Calculated properties

1. BaSrCaMgSn₂O₈ (space group P3m1, No. 156): GGA-PBE formation energy -2.20 eV atom⁻¹
2. LaY₂ScO₆ (space group R3, No. 146): LDA formation energy -3.82 eV atom⁻¹
3. BeLu₂P₂S (space group P6̄m2, No. 187): GGA-PBE formation energy -0.98 eV atom⁻¹
4. gamma-LiV₂O₅: optB88-vdW (remark: doubtful: it includes the strain energy of another functional's geometry) formation energy -2.77 eV atom⁻¹
5. HgZnTe₂ (space group P6₃mc, No. 186): AM05 formation energy -0.21 eV atom⁻¹
6. CrNiP₂ (space group P3̄m1, No. 164): GGA-PBEsol formation energy -0.52 eV atom⁻¹
7. GeSi₄C₄Sn (space group R3m, No. 160): PET-MAD-S 1.6 (machine-learned potential) (remark: doubtful: it includes the strain energy of another functional's geometry) formation energy -0.07 eV atom⁻¹
8. InGaSe₂, two-dimensional crystal: GGA-PBEsol formation energy -0.48 eV atom⁻¹
9. SbAlPAs (space group P3m1, No. 156): SCAN (remark: doubtful: it includes the strain energy of another functional's geometry) formation energy -0.13 eV atom⁻¹
10. CoNi₃Cu₂Sn₆ (space group P3̄m1, No. 164): GGA-PBE (remark: doubtful: it includes the strain energy of another functional's geometry) formation energy -0.12 eV atom⁻¹
11. Pt₂NBr (space group P4̄m2, No. 115): GGA-PBEsol formation energy 0.40 eV atom⁻¹
12. Li₆S₂HI (space group C2, No. 5): LDA (remark: doubtful: it includes the strain energy of another functional's geometry) formation energy -1.14 eV atom⁻¹